r²SCAN with spin–orbit coupling run on anti-Ruddlesden-Popper Ba₄Sb₂O (remark: The undoped crystal's own electrons and holes change the coefficient by 10 μV/K or more up to 10¹⁸ per cm³ at 900 K, and the second set's often at heavier doping and lower temperature too. Those values hang on the gap, and on giving electrons and holes the same relaxation time. r2SCAN usually makes a gap too narrow. HSE06 gives these bands a gap of 0.95 eV) finished: intrinsic carrier concentration ni at T = 600 K = 1.3e+16 cm⁻³, intrinsic carrier concentration ni at T = 900 K = 3.4e+17 cm⁻³
r²SCAN with spin–orbit coupling run on AsTeS₂ in P1, No. 1 (remark: The undoped crystal's own electrons and holes change the coefficient by 10 μV/K or more up to 10¹⁸ per cm³ at 900 K, and the second set's often at heavier doping and lower temperature too. Those values hang on the gap, and on giving electrons and holes the same relaxation time. r2SCAN usually makes a gap too narrow. HSE06 gives these bands a gap of 1.45 eV) finished: intrinsic carrier concentration ni at T = 600 K = 5.4e+15 cm⁻³, intrinsic carrier concentration ni at T = 900 K = 3.1e+17 cm⁻³
HSE06 with spin–orbit coupling run on CuAuGa2S4 in I-4 finished: intrinsic carrier concentration ni at T = 900 K = 2.1e+15 cm⁻³
HSE06 with spin–orbit coupling run on Sn4SeS3 in Pm finished: intrinsic carrier concentration ni at T = 600 K = 2.5e+15 cm⁻³, intrinsic carrier concentration ni at T = 900 K = 1.2e+17 cm⁻³
HSE06 with spin–orbit coupling run on Ba₃Si₂P₄ in C2/c, No. 15 finished: intrinsic carrier concentration ni at T = 600 K = 5.2e+14 cm⁻³, intrinsic carrier concentration ni at T = 900 K = 6e+16 cm⁻³
HSE06 with spin–orbit coupling run on Sn₂Sb₂Te₅ in P3̄m1, No. 164 finished: intrinsic carrier concentration ni at T = 300 K = 8.4e+16 cm⁻³, intrinsic carrier concentration ni at T = 600 K = 2.8e+18 cm⁻³, intrinsic carrier concentration ni at T = 900 K = 1.4e+19 cm⁻³
HSE06 with spin–orbit coupling run on AgCuGa₂O₄ in P6̄m2, No. 187 finished: intrinsic carrier concentration ni at T = 900 K = 7e+15 cm⁻³
HSE06 with spin–orbit coupling run on Cu4SiP8 in I41/a finished: intrinsic carrier concentration ni at T = 900 K = 1.7e+15 cm⁻³
r²SCAN with spin–orbit coupling run on Rb₂P₃ in Fmmm, No. 69 (remark: The undoped crystal's own electrons and holes change the coefficient by 10 μV/K or more up to 10¹⁸ per cm³ at 900 K, and the second set's often at heavier doping and lower temperature too. Those values hang on the gap, and on giving electrons and holes the same relaxation time. r2SCAN usually makes a gap too narrow. HSE06 gives these bands a gap of 1.35 eV) finished: intrinsic carrier concentration ni at T = 600 K = 5e+15 cm⁻³, intrinsic carrier concentration ni at T = 900 K = 2.8e+17 cm⁻³
r²SCAN with spin–orbit coupling run on perovskite SrTaO2N in I4/mcm (remark: The undoped crystal's own electrons and holes change the coefficient by 10 μV/K or more up to 10¹⁸ per cm³ at 900 K, and the second set's often at heavier doping and lower temperature too. Those values hang on the gap, and on giving electrons and holes the same relaxation time. r2SCAN usually makes a gap too narrow. HSE06 gives these bands a gap of 1.94 eV) finished: intrinsic carrier concentration ni at T = 600 K = 1.3e+15 cm⁻³, intrinsic carrier concentration ni at T = 900 K = 1.1e+17 cm⁻³
r²SCAN with spin–orbit coupling run on WMo3Se4S4 in P3m1 (remark: The undoped crystal's own electrons and holes change the coefficient by 10 μV/K or more up to 10¹⁸ per cm³ at 600 K and up to 10¹⁹ at 900 K, and the second set's often at heavier doping and lower temperature too. Those values hang on the gap, and on giving electrons and holes the same relaxation time. r2SCAN usually makes a gap too narrow. HSE06 gives these bands a gap of 0.90 eV) finished: intrinsic carrier concentration ni at T = 300 K = 2.5e+14 cm⁻³, intrinsic carrier concentration ni at T = 600 K = 2e+17 cm⁻³, intrinsic carrier concentration ni at T = 900 K = 2.6e+18 cm⁻³
HSE06 with spin–orbit coupling run on NbSe₂Br₂ in C2/m, No. 12 finished: intrinsic carrier concentration ni at T = 900 K = 1.4e+16 cm⁻³
r²SCAN with spin–orbit coupling run on MgCuP in Pnma (remark: The undoped crystal's own electrons and holes change the coefficient by 10 μV/K or more up to 10¹⁸ per cm³ at 300 K, up to 10¹⁹ at 600 K and up to 10²⁰ at 900 K, and the second set's often at heavier doping and lower temperature too. Those values, of which some even have their sign reversed, hang on the gap, and on giving electrons and holes the same relaxation time. r2SCAN usually makes a gap too narrow. HSE06 gives these bands a gap of 0.50 eV) finished: intrinsic carrier concentration ni at T = 300 K = 2.9e+17 cm⁻³, intrinsic carrier concentration ni at T = 600 K = 5.8e+18 cm⁻³, intrinsic carrier concentration ni at T = 900 K = 2.1e+19 cm⁻³
r²SCAN with spin–orbit coupling run on Y₂SnSe₄ in C2/m, No. 12 (remark: The undoped crystal's own electrons and holes change the coefficient by 10 μV/K or more up to 10¹⁸ per cm³ at 900 K, and the second set's often at heavier doping and lower temperature too. Those values hang on the gap, and on giving electrons and holes the same relaxation time. r2SCAN usually makes a gap too narrow. HSE06 gives these bands a gap of 1.20 eV) finished: intrinsic carrier concentration ni at T = 600 K = 9.8e+15 cm⁻³, intrinsic carrier concentration ni at T = 900 K = 3.6e+17 cm⁻³
r²SCAN with spin–orbit coupling run on Ca₃SiO in Imma, No. 74 (remark: The undoped crystal's own electrons and holes change the coefficient by 10 μV/K or more up to 10¹⁸ per cm³ at 600 K and up to 10¹⁹ at 900 K, and the second set's often at heavier doping and lower temperature too. Those values hang on the gap, and on giving electrons and holes the same relaxation time. r2SCAN usually makes a gap too narrow. HSE06 gives these bands a gap of 0.58 eV) finished: intrinsic carrier concentration ni at T = 300 K = 1.3e+16 cm⁻³, intrinsic carrier concentration ni at T = 600 K = 9.3e+17 cm⁻³, intrinsic carrier concentration ni at T = 900 K = 5.6e+18 cm⁻³
HSE06 with spin–orbit coupling run on AgPt₂Se₃ in P3̄m1, No. 164 finished: intrinsic carrier concentration ni at T = 300 K = 8.6e+14 cm⁻³, intrinsic carrier concentration ni at T = 600 K = 6.9e+17 cm⁻³, intrinsic carrier concentration ni at T = 900 K = 8.7e+18 cm⁻³
r²SCAN with spin–orbit coupling run on Nd₄O₄Se₃ in Amm2, No. 38 finished: intrinsic carrier concentration ni at T = 900 K = 3.6e+15 cm⁻³
HSE06 with spin–orbit coupling run on Ca₂Ir₂Si in C2/c, No. 15 finished: intrinsic carrier concentration ni at T = 300 K = 7.4e+20 cm⁻³, intrinsic carrier concentration ni at T = 600 K = 7.7e+20 cm⁻³, intrinsic carrier concentration ni at T = 900 K = 8.5e+20 cm⁻³
HSE06 with spin–orbit coupling run on LaSe₂ in P2₁/c, No. 14 finished: intrinsic carrier concentration ni at T = 600 K = 8.2e+16 cm⁻³, intrinsic carrier concentration ni at T = 900 K = 1.2e+18 cm⁻³
r²SCAN with spin–orbit coupling run on Ba₂LaAg₅Se₆ in C2/m, No. 12 finished: intrinsic carrier concentration ni at T = 900 K = 1e+16 cm⁻³
HSE06 with spin–orbit coupling run on Ba2CaIn2As4 in C2/m finished: intrinsic carrier concentration ni at T = 600 K = 4e+16 cm⁻³, intrinsic carrier concentration ni at T = 900 K = 9.6e+17 cm⁻³
r²SCAN with spin–orbit coupling run on SrCa₈Sb₆ in R3̄, No. 148 finished: intrinsic carrier concentration ni at T = 900 K = 5.3e+16 cm⁻³
r²SCAN with spin–orbit coupling run on SrYCuSe₂S in Cmcm, No. 63 finished: intrinsic carrier concentration ni at T = 900 K = 2.3e+16 cm⁻³
HSE06 with spin–orbit coupling run on GeS in P4/nmm, No. 129 finished: intrinsic carrier concentration ni at T = 600 K = 8.8e+14 cm⁻³, intrinsic carrier concentration ni at T = 900 K = 8.8e+16 cm⁻³